At the DFT-PBEsol level, Co2PtCu (Pmmm) shows a minimum optical phonon frequency ω_min at the Γ point (imaginary modes negative) of 110.3 1/cm.
At the DFT-PBEsol level, Mo₃Ta₂ (I4/mmm, no. 139) shows a formation energy per atom of -0.19 eV atom⁻¹.
At the PET-OMat-S (machine-learned potential) level, BiAg₃Se₄ (I-42m, no. 121) shows a formation energy per atom of -0.09 eV atom⁻¹.
According to PBEsol+SOC, Zn₂Ni₉Fe (P4/mmm, no. 123) (under 7.5 GPa) has a DOS near EF (about ±0.4 eV) of 1.053 states/eV per atom, a highest spin magnetic moment among all atomic sites of 2.618 Bohr magnetons and a magnitude of the largest atomic orbital magnetic moment of 0.049 Bohr magnetons.